First-principles data

* the gas-phase dissociative ionization e⁻ + ReO3(OH) → ReO3 + OH⁺ + 2 e⁻: PBE0-D3(BJ)//ωB97X-D3(BJ) (remark: not checked against measurements) thermochemical onset at 0 K 17.52 eV